DFT results

perovskite LaErO3
functional: r²SCAN
nearest-neighbour Er–O distance: 2.22 Å
nearest-neighbour La–O distance: 2.37 Å